Calculations on Ni₂Nd₂Mg (No. 127) with PBEsol+SOC yield an electronic density of states near the Fermi level (within about 0.2 eV) of 3.226 states/eV per atom, a maximum local spin moment of 3.020 μB and a largest orbital moment magnitude on any atom of 3.030 μB. Calculations on the (100) surface of Sr4Au2N (I4/mmm) (7.6 Å film) with rev-vdW-DF2 (remark: doubtful) yield an electronic density of states near the Fermi level (within about 0.2 eV) of 0.582 states/eV per atom. With vdW-DF2, we obtain for the (001) face of Sn₂Au (No. 15) (4.3 Å thick) an electronic density of states near the Fermi level (within about 0.2 eV) of 0.467 states/eV per atom. Calculations on the (010) face of Sn₂La₅Ge (No. 55) (19.0 Å thick) with vdW-DF2 yield an electronic density of states near the Fermi level (within about 0.2 eV) of 1.129 states/eV per atom. Calculations on the (110) face of AlAg₃Au₄ (No. 123) (6.3 Å thick) with hybrid DFT (HSE06) (remark: doubtful) yield an electronic density of states near the Fermi level (within about 0.2 eV) of 0.269 states/eV per atom. With optB88-vdW, we obtain for the (11-20) surface of Y3C (R-3m) (5.3 Å film) an electronic density of states near the Fermi level (within about 0.2 eV) of 1.334 states/eV per atom. With HSE03, we obtain for a (001) surface slab of PdV (about 12 Å thick, with silver in place of the outermost palladium) (remark: doubtful) an electronic density of states near the Fermi level (within about 0.2 eV) of 0.639 states/eV per atom. With DFT (r2SCAN), we obtain for AlAu (No. 62) an electronic density of states near the Fermi level (within about 0.2 eV) of 0.223 states/eV per atom. Calculations on the (112̄0) face of Sc₂SeS (No. 160) (5.5 Å thick) with mTASK yield an electronic density of states near the Fermi level (within about 0.2 eV) of 0.472 states/eV per atom. With DFT (LDA), we obtain for the (100) face of UAsS (No. 129) (7.6 Å thick) an electronic density of states near the Fermi level (within about 0.2 eV) of 2.219 states/eV per atom, a near-EF spin polarization of 80.99 % and a maximum local spin moment of 1.688 μB. With DFT (LDA), we obtain for RuMnLaP₂ (No. 119) an electronic density of states near the Fermi level (within about 0.2 eV) of 0.607 states/eV per atom. Calculations on a (101) surface slab of Ru₃TaGe₂ (ca. 11 Å thick, in the ordered crystal's own setting, outermost Ru sites occupied by Pd) with DFT (r2SCAN) yield an electronic density of states near the Fermi level (within about 0.2 eV) of 0.491 states/eV per atom. Calculations on Ga₄Co₅Ge (No. 123) with hybrid DFT (HSE06) yield an electronic density of states near the Fermi level (within about 0.2 eV) of 0.295 states/eV per atom, a near-EF spin polarization of -12.81 % and a maximum local spin moment of 1.111 μB. Calculations on a (010) surface slab of Ni₅Mg (about 11 Å thick, with palladium in place of the outermost nickel) with mBEEF yield an electronic density of states near the Fermi level (within about 0.2 eV) of 0.616 states/eV per atom, a near-EF spin polarization of -40.92 % and a maximum local spin moment of 0.687 μB. With hybrid DFT (HSE06), we obtain for the (101̄0) face of Zr₂Ge (No. 189) (19.2 Å thick) an electronic density of states near the Fermi level (within about 0.2 eV) of 0.529 states/eV per atom. Calculations on Sn₂Cu (No. 225) with DFT-PBEsol (remark: doubtful) yield an electronic density of states near the Fermi level (within about 0.2 eV) of 0.500 states/eV per atom and a Fermi-surface average of vF of 10.73 10⁵ m/s.